Computed values

cubic Ir (#225), A-type step on the (111) surface, unreconstructed, monatomic step, from vicinal (557), terrace width 13.3 Å
functional: r2SCAN+rVV10 on rescaled PBEsol geometries
remark: this method missed its lab check
step formation energy E_step per unit cell along the step: 734 meV
formation energy per unit length of step edge: 269.9 meV/Å

Σ11 (332)[1-10] symmetric tilt grain boundary in CsCl-type IrAl
functional: DFT-PBEsol
remark: not checked against measurements
specific grain boundary energy: 1.272 J m⁻²

the gas-phase dissociative ionization e⁻ + SiH3 → SiH2 + H⁺ + 2 e⁻
functional: PBE0-D3(BJ)//ωB97X-D3(BJ)
remark: not checked against measurements
thermochemical reaction threshold ΔE(0 K): 16.67 eV

conversion of one Mo(CH2CHCHCH2)3(g) with 24 N2O(g) to Mo(s), releasing 12 CO2(g), 9 H2(g) and 24 N2(g)
functional: r2SCAN+rVV10//rev-vdW-DF2
remark: this method missed its lab check, putting depositions too far uphill
reaction energy without zero-point or thermal corrections: -57.11 eV
reaction free energy ΔG(T = 200 °C, pi = 1 bar for each gas): -73.07 eV
reaction free energy ΔG(T = 300 °C, pi = 1 bar for each gas): -75.86 eV
reaction free energy ΔG(T = 400 °C, pi = 1 bar for each gas): -78.70 eV

CH3CHCH3* → CH3CHCH2* + H* step on the Al-terminated γ-TiAl(110) slab
functional: rev-vdW-DF2
remark: this method missed its lab check
transition-state energy relative to the adsorbed reactant: 0.96 eV

amorphous indium gallium zinc oxide with an atomic ratio of In:Ga:Zn = 2:3:1, In atom (bonded to 5 O at 2.09 to 2.36 Å), pristine, quenched model 1
functional: DFT-r2SCAN
remark: such values missed their lab check, which had only other elements; a learned potential made the glass
¹¹⁵In nuclear quadrupole coupling constant (C_Q): 155 MHz
ηQ: 0.61

the reaction TiCp(NH)* → Ti(Cp)* + NH* on N/Ti-terminated TiN(100)
functional: r2SCAN+rVV10//rev-vdW-DF2
remark: this method puts whole depositions too far uphill
reaction energy relative to isolated adsorbed species, without coadsorbate interactions: 2.23 eV

amorphous WO3 slab with a surface OH density of 4.1 per nm², modeling the native oxide on tungsten, reaction O-H* + Hf(NMe2)4 → O-Hf(NMe2)3* + HNMe2 (Hf(NMe2)4 = tetrakis(dimethylamido)hafnium) at a full inhibitor layer of trimethoxy(propyl)silane (bound by Si(nPr)(OMe)3 + H* → SiC5H13O2* + CH4O; 2.0 per nm²), less one molecule per cell,, 1.46 nm² supercell
functional: r2SCAN+rVV10
remark: not checked against measurements; one patch of a glass that a learned potential made
adsorbed-product state energy with respect to the isolated reactants: -2.17 eV
net reaction energy with reactants and products at infinite separation: -1.52 eV

amorphous InGaZnO4 with 6.9 OH per nm², C atom (in C4H10Al; bonded to 3 H and C; C-C 1.54 Å) of reacted AlEt3 (split into C4H10Al (on O) and C2H5 (on Ga)), coverage 0.86 per nm²
functional: HSE06 ΔSCF on r2SCAN+rVV10 geometries
remark: its lab check passed, but had no case like this; one small patch, and a learned potential made the glass; the surface is metastable, as it has a lower form; other products may be lower
C 1s BE (vs. E_vac of the adsorbate-free surface, one-point calibration to experiment): 289.96 eV

monoclinic HfO2, Si(Hf)–Sn(Hf) pair, charge +1, C1 symmetry, local vibrational mode: the 3rd highest of 3, mainly a stretch of O-Si
functional: DFT-r2SCAN
remark: its lab check passed, but had no case like this; may lie within the host's longitudinal optical band
change in harmonic wavenumber when the defect's silicon-28 atom is replaced by silicon-30: -6.4 cm-1
¹⁶O → ¹⁸O isotope shift of the harmonic frequency for an O atom 1.66 Å from the defect Si atom: -28.6 cm-1

zinc-blende GaP (#216), Mg(i)
functional: DFT-r2SCAN
shortest Mg–P bond length, q = 0: 2.41 angstrom

neutral Co atom interacting with a neutral Rh atom in vacuum, lowest electronic state identified
functional: scalar-relativistic r2SCAN
HOMO level at 0.7 Å separation: -4.43 eV
HOMO level at 0.8 Å separation: -4.52 eV
HOMO level at 0.9 Å separation: -4.55 eV
HOMO level at 1 Å separation: -4.46 eV
HOMO level at 1.1 Å separation: -4.25 eV
HOMO level at 1.2 Å separation: -3.97 eV